clean CoO(100) surface, reaction Co* + NbCl5(g) → [1 Nb in Co's place, with 3 Cl adsorbed]* + CoCl2(g) at a top Co atom (originally bonded to 5 O), periodic surface cell, 1.42 nm² in area
functional: r2SCAN+rVV10
remark: not checked against measurements
reaction energy of the conversion: -2.50 eV

hydroxylated anatase TiO2(001), with 4.7 terminal OH per nm², recoil ejection of Ti(OH) from the surface, outward momentum normal to the surface imparted to the entire Ti(OH) moiety, attached via 4 Ti–O bonds with its Ti lying 2.25 Å beneath the topmost atom, 1.28 nm² simulation cell, 0 K
functional: HSE06 on r2SCAN geometries
remark: not checked against measurements
frozen-atom removal energy (to take neutral Ti(OH) far away with every atom frozen): 16.90 eV

extra Sr atom in porous organosilicate glass (SiCOH) with two methyl groups to three Si, in charge state +2, E_F = (E_VBM + E_CBM)/2, averaged over the most favourable site per cell
functional: DD-PBE0 on r2SCAN geometries
remark: not checked against measurements; the glass is a bond-switching model
solution energy (against a free Sr atom): -4.28 eV

beta-Ga2O3 [C2/m], Fe on Ga's site next to Li on Ga's site, charge +1, spin 3, on the Ga site with 4 O at a mean 1.84 Å and the Ga site with 6 O at a mean 2.00 Å, about C1 symmetry, nucleus: O with 2 Ga at 1.82 to 1.96 Å and 1 Fe at 1.97 Å, 1.97 Å from the atom with the most spin
functional: hybrid DFT (HSE06)
net p spin on the atom (in its PAW sphere): 0.115 electrons

gas-phase reaction SiH₂I₂ + CH₃SH → SiHI₂SCH₃ + H₂
functional: PBE0-D3(BJ)//ωB97X-D3(BJ)
remark: the same calculation in ωB97M-V missed its lab check on activation energies
activation enthalpy at 298 K (from separated reactants, singlet path): 142.4 kJ/mol

cleavage of the Zr–O bond by HF in water for the Zr(OH)₃-OZr(OH)₃ cluster model of ZrO₂, 6 additional explicit waters, etchant concentration 1 mol/L, via initial coordination of the entering group to the metal
functional: LC-ωPBE-D3(BJ)/SMD//B3LYP-D4
remark: this method missed its lab check; the vibrations don't confirm a saddle; the metal has fewer neighbors than in many solids, so may react far more easily than its film; the metal may hold too few waters; ωB97M-V's barriers on metals are below measured ones; forms with a further bridge, which can be much lower, were left out
Gibbs energy barrier at 25 °C (largest rise from the reactants or any minimum reached first): 46.3 kJ/mol
log10 of the Eyring rate per bond in s⁻¹ (25 °C, 1 mol/L of etchant): 4.7

5-layer stack of InSe in AbbA BccB AbbA CaaC AbbA stacking, atomic planes listed from the bottom, A/B/C for anions and a/b/c for cations
functional: rev-vdW-DF2
remark: not checked against measurements; sensitive to the choice of valence shells
interlayer binding energy (per interface): 15.86 meV/Å²

wurtzite GaN [P63mc], Ca on Ga's site next to interstitial H, charge +1, spin 1/2, about C1 symmetry, nucleus: Ca with 4 N at 2.20 to 2.28 Å, part of the defect, 2.28 Å from the atom with the most spin
functional: hybrid DFT (HSE06)
remark: the isotropic part lacks core polarization
isotropic ⁴³Ca hyperfine coupling a: -19.7 MHz
axial ⁴³Ca hyperfine coupling b (A∥ = a + 2b): -5.50 MHz

initially bare α-Al2O3(1-102), after adsorbing 8.2 HF per nm², reaction HF(g) → HF(surface, split or whole), 1.22 nm² cell
functional: (RPA+rSE)@PBEsol//r2SCAN+rVV10
remark: not checked against measurements
mean reaction energy (from zero up to this coverage): -2.17 eV

solid Ti(iPr-amd)2Cl2, molecular crystal, space group P21/c, Z = 8 in the primitive cell, hypothetical structure based on the Zr analogue
functional: rev-vdW-DF2
remark: the crystal wasn't fully relaxed
mean Ti-Cl bond length: 2.322 Å
mean Ti-N bond length: 2.086 Å
shortest intermolecular Cl-H contact: 2.55 Å
shortest intermolecular H-H contact: 1.96 Å
shortest intermolecular C-H contact: 2.67 Å

perovskite CaTiO₃:In,Nb (1 In_Ti + 1 Nb_Ti per 8 f.u.), 0 K clamped monodomain response, lowest-energy atomic arrangement found, zero-stress geometry in P1, axes a_pc ≤ b_pc ≤ c_pc
functional: DFT (PBEsol)
remark: the same calculation in r2SCAN+rVV10 missed its lab check; the cell is polar, so this may be a frozen ferroelectric's response; r2SCAN+rVV10 overestimates undoped CaTiO3's permittivity
mean static permittivity: 140
static permittivity along a: 206
static permittivity along b: 118
static permittivity along c: 96.5

hafnon (HfSiO₄), Ti–vacancy complex (Ti_{Hf}–Va_{O}), charge -1, spin 1/2, about Cs symmetry, nucleus: O with 1 Si at 1.64 Å, 1 Hf at 2.09 Å and 1 Ti at 2.21 Å, 2.21 Å from the atom with the most spin
functional: PBEsol on HSE06 geometries
isotropic ¹⁷O hyperfine coupling a: 2.93 MHz
axial ¹⁷O hyperfine coupling b (A∥ = a + 2b): -0.90 MHz
net spin on the atom (in its Voronoi cell): 0.003 electrons

aqueous-phase reaction of H2O with SiH₂(SiH₃)-SiH₃ (Si cluster model) that breaks the Si-Si bond, alternative direct route with no adduct rather than the lowest route found, in neat water with 2 additional explicit waters
functional: ωB97M-V/SMD//B3LYP-D4
remark: this method missed its lab check; rough, as a constrained structure stands in for a saddle
Gibbs energy barrier at 25 °C (largest rise from the reactants or any minimum reached first): 158.8 kJ/mol

rutile TiO2 with 1 In for Ti and 1 F for O in 16 formula units, lowest arrangement found, stress-free, space group Cm, the ideal rutile cell's axes a ≤ b, single domain at 0 K and fixed strain
functional: DFT (PBEsol)
remark: the same calculation in r2SCAN+rVV10 missed its lab check; a very soft mode makes the permittivity uncertain along one axis; functionals disagree on how polar it is; the cell is polar, so this may be a frozen ferroelectric's response; undoped rutile TiO2 comes out much too soft
lowest principal static permittivity: 123
middle principal static permittivity: 436
highest principal static permittivity: 1150

the reaction SiIOC(CH3)(CHC(CH3)(O))* → acac* + SiI* on Sc/Si-terminated ScSi(010) (axes c < a < b), acac: acetylacetonate
functional: harmonic transition-state theory on r2SCAN+rVV10//rev-vdW-DF2
remark: the same calculation in rev-vdW-DF2 missed its lab check on barriers; close to its periodic image, so may depend on the cell's size; the path may rise further; the barrier may be far too high, as the path may not begin at the reactant's lowest pose; only an estimate, as no saddle converged; further bonds break past the saddle
log10 of the forward rate constant in s⁻¹ (200 °C): 3.5
log10 of the forward rate constant in s⁻¹ (300 °C): 5.1
log10 of the forward rate constant in s⁻¹ (400 °C): 6.2
log10 of the backward rate constant in s⁻¹ (300 °C, per site at unit coverages): -2.7

the gas-phase ligand exchange Nb(C2H5)F4 + Zn(C2H5)2 → Nb(C2H5)2F3 + Zn(C2H5)F
functional: ωB97X-D3(BJ)
reaction entropy at 298 K and 1 bar: -16.8 J/(mol K)
zero-point contribution to the reaction enthalpy: 1.3 kJ/mol

m-ZrO₂, Si–Si complex (Si_{Zr}–Si_{Zr}), charge -1, spin 1/2, about C1 symmetry, nucleus: Zr with 7 O at 2.07 to 2.26 Å, 3.37 Å from the atom with the most spin
functional: PBEsol on HSE06 geometries
remark: hardly checked against measurements for such a metal; this charge is never the stable one; the orbital term is left out, and may be large; the isotropic part lacks core polarization
axial ⁹¹Zr hyperfine coupling b (A∥ = a + 2b): -4.98 MHz

CuInP₂S₆-type monolayer of AgBiP₂Se₆, P↑, relaxed from a polar initial configuration
functional: r2SCAN+rVV10
remark: not checked against measurements
valence band maximum relative to the vacuum above (at 0.44 of the way from Γ to K): -5.775 eV
conduction band minimum relative to the vacuum above (at K): -3.937 eV

Na-B co-doped wurtzite ZnO with 25% Na and 25% B on the cation sites, stress-free, Zn₂₄Na₁₂B₁₂O₄₈ SQS supercell, one configuration
functional: DFT (LDA)
remark: not checked against measurements
electromechanical coupling kt²: 9.7 %

α-quartz SiO₂, Mg–Cu complex (Mg_{Si}–Cuᵢ), charge +2, spin 3/2, about C1 symmetry, nucleus: Cu with 3 O at 1.85 to 1.94 Å, part of the defect, 3.95 Å from the atom with the most spin
functional: r2SCAN on HSE06 geometries
remark: transition-metal guests' couplings missed their lab check; much of the isotropic part may be the PAW potential's error; the orbital term is left out, and may be large
isotropic ⁶³Cu hyperfine coupling a: -48.6 MHz

a shorted capacitor of polar (Pca21) Hf0.5Zr0.5O2 (001) between Ta(001) electrodes, 8 cation planes thick, ordered alloy, bcc Ta strained to fit the film, abrupt single-domain model, polarization counted from cubic fluorite
functional: LDA on r2SCAN+rVV10 geometries
remark: not checked against measurements
out-of-plane electric field in the film (negative if it opposes the polarization): -1.4 MV/cm

diffusion of the pair of substitutional La and a vacancy on Hf sites in bulk monoclinic HfO2, charge -5
functional: DFT (PBEsol)
remark: the same calculation in r2SCAN missed its lab check; no finite-size charge correction
migration barrier: 3.40 eV

the reaction HF* → F* + H* on Al-terminated Ni2Al3(10-11)
functional: optB88-vdW//rev-vdW-DF2
remark: not checked against measurements
reaction energy (each species adsorbed separately): -2.31 eV

amorphous In-Ga-Zn oxide (In:Ga:Zn = 10:1:1), In atom (bonded to 6 O at 2.12 to 2.19 Å), defect-free, quenched sample 6
functional: HSE06 on r2SCAN geometries
remark: such values missed their lab check, which had only other elements; a learned potential made the glass
quadrupole coupling C_Q of ¹¹⁵In: 92 MHz

amorphous oxide of Ga and Zn in the atomic ratio 5:1, H atom (neighbours Ga at 1.60 Å (which has 4 O); nearest O at 2.42 and 2.57 Å; H at 1.53 Å) at two interstitial H from a split H2 (charge 0; as one H on metal and a hydroxyl; the metals nearest to either H are Ga at 1.6 Å, Ga at 2.4 Å, Ga at 2.5 Å, Zn at 2.8 Å and Ga at 3.0 Å)
functional: HSE06 on r2SCAN geometries
remark: such values missed their lab check, which had only other elements; a learned potential made the glass
quadrupole coupling C_Q of ²H: 0.067 MHz
field-gradient asymmetry η: 0.14

the reaction CH3CH2I* → CH2CH2I* + H* on Mo(110) precovered with 4.5 N(CH3)2 per nm², 1.12 nm² cell
functional: r2SCAN+rVV10//rev-vdW-DF2
remark: the same calculation in rev-vdW-DF2 missed its lab check on clean surfaces' barriers; the layer rearranges into a higher form than its reference, and a lower one may exist; a lower path, on which other bonds change too, may exist; the clean surface's value is doubtful; a reactant or product has no intact minimum
energy of the transition state less that on the clean surface, both relative to the gas: 1.89 eV

Ru(Me-amd)2(CO)2 adsorbed on Ru(0001) precovered with 5.7 CO per nm², 1.59 nm² cell, Me-amd: N,N'-dimethylacetamidinate
functional: r2SCAN+rVV10//rev-vdW-DF2
remark: the same calculation in rev-vdW-DF2 missed its lab check on clean surfaces
adsorption energy (negative if bound): -5.27 eV
change in adsorption energy from the clean surface (positive if weaker): 0.26 eV

water-induced Si-C bond scission in the Si(OH)₃-CH₂SiH₃ cluster model of SiC or SiCO in aqueous solution, pure water, 6 explicit water molecules added, via the associative pathway
functional: ωB97M-V/SMD//B3LYP-D4
remark: this method missed its lab check; the change with temperature is unreliable
Gibbs energy barrier at 80 °C (largest rise from the reactants or any minimum reached first): 188.1 kJ/mol
log10 of the Eyring rate per bond in s⁻¹ (80 °C, in pure water): -15.0
Gibbs energy barrier at 160 °C (largest rise from the reactants or any minimum reached first): 205.0 kJ/mol
log10 of the Eyring rate per bond in s⁻¹ (160 °C, in pure water): -11.8

zinc-blende ZnSe [F4̄3m], Zn-site Sb (Sb_{Zn}), q = +1
functional: HSE06 (partly with r2SCAN force constants) + T-matrix
remark: not checked against measurements; the defect's scattering is probably a little low; a charged defect's resonance can depend on the cell's size; from a small supercell, whose images affect the defect strongly
lowest resonant phonon-scattering frequency (sharp or broad, from the scattering phase shifts): 1.1 THz

gaseous CoCp(chd)⁺, doublet, cation of: (1,3-cyclohexadiene)(cyclopentadienyl)cobalt
functional: ωB97X-D3(BJ)
Hirshfeld charge on the Co atom: 0.21 e
Hirshfeld charge on the cyclopentadienyl ligand: 0.29 e
Hirshfeld charge on the 1,3-cyclohexadiene ligand: 0.51 e
Hirshfeld spin population on the Co atom: 0.92
Hirshfeld spin population on the cyclopentadienyl ligand: 0.03
Hirshfeld spin population on the 1,3-cyclohexadiene ligand: 0.05

MoSi₂, step running along the [11̄0] direction on the (110) facet, C11b structure, unreconstructed single-layer step from the (3 3 2̄) vicinal with 11.7 Å terraces, PBEsol lowest-energy edge termination at midway chemical potentials, least-coordinated atom Si (5 neighbours), 1 extra Si per period relative to the crystal and its terraces, mean over the Si atoms with 8 neighbours within 3.13 Å
functional: DFT (PBEsol)
outward displacement from the bulk site (normal to the vicinal surface): -0.01 Å
mean change in its bond lengths from the bulk: -0.1 %

La atom inserted into amorphous Ru₃₇Ta₃₇N₂₆, seeded in the largest open-volume sites and relaxed, site-averaged
functional: DFT (r2SCAN)
remark: not checked against measurements; a learned potential made the glass
solution energy (against bulk La): 0.45 eV